W(cyclo[CCHCHCHCHCH]) adsorbed on Si-terminated tetragonal WSi2(112) precovered with 14.5 Si per nm², periodic surface cell of 1.24 square nanometres | rev-vdW-DF2 (remark: the surface itself rearranges; the layer rearranges into a higher form than its reference, and a lower one may exist; the search may have missed a lower arrangement of the layer) | shortest bond from adsorbate W to surface Si: 2.52 Å | shortest bond from adsorbate C to surface Si: 1.93 Å | longest W-C bond length within the adsorbate: 2.36 Å | longest C-C bond length within the adsorbate: 1.45 Å